hexagonal TiVC2 (space group P6_3/mmc) / SevenNet-l3i5 (machine-learned potential) / min. optical phonon freq. at Γ (imag. as negative) 136.4 cm⁻¹
orthorhombic Sr4PdZn3 (space group Pmm2), Al incorporated on the Zn sublattice (site 3 of 3), 1-in-12 replacement / HSE12s / DOS within ~0.4 eV of E_F 0.606 states/eV per atom
orthorhombic BeZnSe2(010) (space group Pmc2_1), slab thickness = 13.2 Å / TASK / ionization energy 5.94 eV
triclinic In5Ga3Se4S4 (space group P1), I incorporated on the Se sublattice (site 2 of 4), 1-in-8 replacement / LDA (remark: doubtful: it includes the strain energy of another functional's geometry) / substitutional energy 0.89 eV
orthorhombic Sc6PtCu5 (space group Cmmm), neutral Pt-on-Cu antisite (site 1 of 3), 36-atom host supercell, chemical potentials taken from the elemental phases / HSE06 (remark: doubtful: it includes the strain energy of another functional's geometry) / formation energy E_f -2.42 eV
Sc3GaAl2N6 (space group P3m1) / BEEF-vdW / calculated widest band gap in the vicinity of the Fermi level 2.979 eV / calculated energy of the lowest unoccupied state relative to the highest occupied state 2.979 eV
V3C (space group Pnma), (010) surface, 16.4 Å film / r2SCAN / calculated VBM–CBM gap 0.00 eV
monoclinic NaSnF2Cl (space group P2_1/m) / PBEsol / Hill shear modulus 9.19 GPa / aggregate Young's modulus Y (VRH) 24.60 GPa / Poisson's ratio (Voigt–Reuss–Hill average) 0.339 / polycrystalline P-wave velocity 3.169 km s⁻¹ / transverse acoustic velocity v_T in polycrystalline form 1.563 km s⁻¹
tetragonal YCoSb2 (space group P4/nmm) / PBEsol / DOS within ~0.2 eV of E_F 0.550 states/eV per atom / spin polarization near E_F 15.99 % / Hill shear modulus 44.64 GPa / aggregate Young's modulus Y (VRH) 113.7 GPa / second-order elastic constant C11 146.0 GPa / second-order elastic constant C12 69.57 GPa
orthorhombic MgCdHgS3(010) (space group Imm2), slab thickness = 4.1 Å / r2SCAN+rVV10+SOC / CBM depth below vacuum 3.86 eV
tetragonal Hf4IrAs(101) (space group P4/mcc), slab thickness = 6.3 Å / r2SCAN (remark: doubtful: the differences between the cells may be largely numerical noise or rounding) / work function φ 3.78 eV
ZrTaAlC (space group P63mc), (10-10) surface, 13.7 Å film / r2SCAN / work function φ 3.95 eV
tetragonal V3Sn (space group P4/mmm) / HISS / DOS within ~0.4 eV of E_F 0.615 states/eV per atom
orthorhombic Y3Zn2Al3(010) (space group Cmcm), slab thickness = 10.5 Å / vdW-DF-cx / work function φ 2.78 eV
orthorhombic Bi2OSF2 (space group Pmc2_1) / SevenNet-0+D3(BJ) (machine-learned potential) / min. optical phonon freq. at Γ (imag. as negative) 25.49 cm⁻¹
monoclinic In2AlAs2Sb(010) (space group Cm), slab thickness = 10.8 Å / PET-OMAD-S (machine-learned potential) / surface energy γ 0.52 J m-2
Ag4Al3 (space group R3m), (11-20) surface, 7.3 Å film / EAM (force field) / surface energy γ 1.10 J m-2
tetragonal ZnCdSn6Te8 (space group I4/mmm) / r2SCAN / E_form -0.26 eV per atom
tetragonal Ag5Cu2 (space group I4/mmm), Li incorporated on the Ag sublattice (site 3 of 3), 1-in-25 replacement / PBEsol / DOS within ~0.4 eV of E_F 0.277 states/eV per atom
tetragonal IrPt(100) (space group P4/nmm), slab thickness = 8.2 Å / HSE06 / work function φ 5.20 eV
trigonal Ba3FeSb2O6(10-10) (space group P-3m1), slab thickness = 10.0 Å / r2SCAN (remark: not the ground state) / work function φ 2.83 eV
orthorhombic CsO2Cl(100) (space group Cmcm), slab thickness = 12.9 Å / PBEsol+D3 / CBM depth below vacuum 1.98 eV
tetragonal Au9CuIn2 (space group P4/mmm), Ga incorporated on the Au sublattice (site 4 of 4), 1-in-18 replacement / SOGGA11 / DOS within ~0.4 eV of E_F 0.286 states/eV per atom
tetragonal Ti2Ag (space group I4/mmm), W incorporated on the Ag sublattice, 1-in-9 replacement / HSE06 / substitutional energy 1.22 eV